DFT results

| formula | space group | method | volume per atom [Å^3/atom] |
|---|---|---|---|
| Ba2In4Ga2S11 | P1 | r²SCAN+rVV10 | 25.2 |
| RbSb2 | No. 12 | r²SCAN+rVV10 | 40.0 |